Calculated properties

Q: What does HSE give for CaNbRbS4 (P21/m, no. 11)?
A: The computed energy gap is 2.96 eV.

Q: What does r²SCAN give for Ga2TaZn (I-4m2, no. 119)?
A: The electron occupation of the 5d subshell per tantalum atom is 4.4, the Ta 5d-band center vs. EF (occupied states) is -2.19 eV, the electron occupation of the 3d subshell per zinc atom is 9.9, the Zn 3d-band center vs. EF (occupied states) is -7.35 eV, the electron occupation of the 4s subshell per gallium atom is 1.2 and the Ga 4s-band center vs. EF (occupied states) is -6.58 eV.

Q: What does r²SCAN give for CGa2NNb4 (P-3m1, no. 164)?
A: The reflectivity at 450 nm is 53 %, the reflectivity at 550 nm is 51 %, the reflectivity at 633 nm is 53 % and the reflectivity at 650 nm is 54 %.

Q: What does r²SCAN give for Nb12WAl3 (Pmmm)?
A: The interband ε2 at 3 eV is 17 and the interband ε2 at 5 eV is 12.

Q: What does r²SCAN give for K2(O2)Cl (I4/mmm)?
A: The formation enthalpy is -1.42 eV/atom.

Q: What does r²SCAN give for CoIr2Ti3 (P4/mmm, no. 123)?
A: The volume per atom is 14.4 Å³ per atom.

Q: What does r²SCAN give for LaAl4Cm3O12 (R32, no. 155)?
A: The M_tot is 7 μB per formula unit and the magnetization is 0.38 T.

Q: What does r²SCAN give for Ca2FePt2 (Immm, no. 71)?
A: The Ca 3d projected DOS at the Fermi level (states/eV per Ca atom) is 0.24, the Fe 3d projected DOS at the Fermi level (states/eV per Fe atom) is 0.65 and the Pt 5d projected DOS at the Fermi level (states/eV per Pt atom) is 0.16.

Q: What does r²SCAN give for BaCuO7V2 (Pnma, no. 62)?
A: The convex hull distance ΔE_hull is 0.0 meV/atom, the cohesive energy (E_coh) is 5.67 eV/atom and the crystallographic density Dx is 4.45 g/cm^3.

Q: What does HSE give for C36H28CuN2O2 (P-1, no. 2)?
A: The highest Cu on-site moment magnitude within atom-centered spheres is 0.69 Bohr magnetons.

Q: What does r²SCAN give for DyGe6Mn6 (P6/mmm, no. 191)?
A: The bare conduction-electron plasma energy Ep is 2.06 eV, the minimum unscreened ħω_p over polarizations is 1.35 eV, the first (lowest) plasmon energy is 19.04 eV, the αs (opaque sample) is 47 %, the visible light transmission (VLT) through a 10 nm film is 24 % and the width of the energy range where the principal components of Re ε differ in sign is 0.00 eV.

Task: estimate the r²SCAN result for BeHgO2 (I-42d, no. 122).
Answer: convex hull distance ΔE_hull 148 meV/atom, cohesive energy (E_coh) 4.03 eV/atom, crystallographic density Dx 9.28 g/cm^3 and heat of formation with spin-orbit effects included -1.541 eV/atom